DFT results

Crystal & System & Theory & Remark & Result \\
\hline
alpha-quartz silica & B interstitial, charge -1, C1 symmetry, local vibrational mode: the 2nd highest of 2, an asymmetric Si-B-Si stretch, in a phonon gap & PBEsol at r2SCAN's lattice & its lab check passed, but had no case like this & vibrational frequency in the harmonic approximation 910 cm-1 \\
2×1-reconstructed (100) face of silicon with one hydrogen atom chemisorbed on every dimer atom & band of the skeletal bend at CH bonded to two C and Hf (mixed with the skeletal bend at Hf bonded to five C, two N and Si; bend of CH bonded to two C and Hf; 2 modes per cell) at the reacting site after the step Si-H* + HfCp(NMe2)3 → Si-Hf(C5H5)(NMe2)2* + HNMe2, A_cell = 1.2 nm² & DFT-PBEsol & the product may have lower forms & intensity-weighted average harmonic wavenumber 827 cm-1 \\